crystal; symmetry; case; theory; remark; result; experiment
ZrN; #225; on the lattice of TiN; DFT (PBEsol); -; "density of states within about 0.2 eV of the Fermi level 0.251 states/eV per atom; mean Fermi velocity 12.56 10⁵ m/s; shear modulus (Hill average) 259.5 GPa; Young's modulus (Hill average) 688.8 GPa; elastic constant C11 1495 GPa; elastic constant C12 250.0 GPa"; "unstrained ZrN (cubic rocksalt, Fm-3m): shear modulus = 157 GPa; unstrained ZrN (fcc, Fm-3m): Young's modulus = 510 GPa"
KCuMoN2; #115; -; LAK; doubtful; density of states within about 0.2 eV of the Fermi level 0.509 states/eV per atom; -
CrTaS4; #187; at 0.5 GPa; SCAN; -; density of states within about 0.2 eV of the Fermi level 0.397 states/eV per atom; -
Hf3Zr2N5; C2/m; -; SCAN; -; density of states within about 0.2 eV of the Fermi level 0.319 states/eV per atom; -
WC-type MoN; -; -; revTPSS; -; "density of states within about 0.2 eV of the Fermi level 0.526 states/eV per atom; mean Fermi velocity 6.515 10⁵ m/s"; -
Rh4PbAs; #166; -; DFT (PBE); -; density of states within about 0.2 eV of the Fermi level 0.634 states/eV per atom; -
WTaSTe3; #156; -; vdW-DF-C09; -; density of states within about 0.2 eV of the Fermi level 0.743 states/eV per atom; -
TlNa2; #191; -; DFT (PBEsol); doubtful; "density of states within about 0.2 eV of the Fermi level 0.482 states/eV per atom; mean Fermi velocity 5.233 10⁵ m/s"; -